K3TiF6 [P-1] by HSE06 → sizes of the largest moments within atomic spheres (Ti) 0.71 μB
LaInTeO6 [P312] by r2SCAN → formation energy -2.15 eV per atom